[r2SCAN+rVV10] methylated amorphous SiO2 with 2.8 × 10¹⁴ Si-CH3/cm² and 1.4 × 10¹⁴ OH/cm² (SiOCH model), reaction C5H9O2* + H* → tBuCOOH at a full inhibitor layer of pivalic acid (bound by tBuCOOH + OH* → C5H9O2* + H2O; 0.7 per nm²), in-plane cell area 1.45 nm² (remark: one patch of a glass that a learned potential made; the saddle may be that of another motion; the slab may have a lower form): H-O distance at the transition state (a bond that the reaction forms) = 2.67 Å, O-Si distance at the transition state (a bond that the reaction forms) = 3.71 Å, O-H distance at the transition state (a bond that the reaction breaks) = 0.96 Å, O-Si distance at the transition state (a bond that the reaction breaks) = 1.99 Å, lower bound on the transition state's imaginary frequency = 146 cm-1, zero-point correction to the activation barrier = -0.02 eV